DFT results

Calculations on monoclinic AuScCaSe₃ (space group P2₁/m, no. 11) with DFT (r2SCAN) yield an a of 7.782 Å, a length of lattice vector b of 3.937 Å and a cell parameter along the c axis of 9.240 Å.
With hybrid DFT (HSE06), we obtain for Ga2Al2NP3 (space group Cm) an a of 12.21 Å, a length of lattice vector b of 3.663 Å, a cell parameter along the c axis of 6.369 Å, a ρ_calc of 3.559 g/cm3, a mean nearest-neighbour (NN) spacing of 2.145 Å and a β angle of the conventional unit cell of 100.5 degrees.
Calculations on YIrPtSi2 (space group P4/nmm) with DFT (r2SCAN) yield an a of 4.108 Å and a cell parameter along the c axis of 9.939 Å.
With DFT (r2SCAN), we obtain for Ge substituting for Zn in rock-salt ZnO (space group Fm-3m) (1 in 16) an a of 4.309 Å, a ⟨d⟩ from the doped site to its 6 NNs of 2.249 Å and a ΔV/V (per-atom volumes) of 2.328 %.
With DFT (PBEsol), we obtain for orthorhombic SrSnO₃ (strontium tin oxide) (space group Imma, no. 74) an a of 5.710 Å, a length of lattice vector b of 8.043 Å and a cell parameter along the c axis of 5.763 Å.
Calculations on a Sc_Ti center in tetragonal TiZrBa₂O₆ (space group P4mm, no. 99) (substituted fraction x = 1/4) with DFT (r2SCAN) yield an a of 5.809 Å, a cell parameter along the c axis of 4.182 Å, a ⟨d⟩ from the doped site to its 5 NNs of 2.090 Å and a ΔV/V (per-atom volumes) of 1.145 %.
With DFT (r2SCAN), we obtain for HfZrTa2Si2 (space group I4mm) an a of 3.834 Å, a cell parameter along the c axis of 14.64 Å, a ρ_calc of 10.61 g/cm3, a mean nearest-neighbour (NN) spacing of 2.740 Å and a shortest interatomic distance of 2.711 Å.
With DFT (PBEsol), we obtain for a Pb_La center in rhombohedral perovskite lanthanum aluminum oxide (substituted fraction x = 1/8) an a of 5.359 Å, a cell parameter along the c axis of 13.05 Å, a ⟨d⟩ from the doped site to its 12 NNs of 2.697 Å and a ΔV/V (per-atom volumes) of 0.237 %.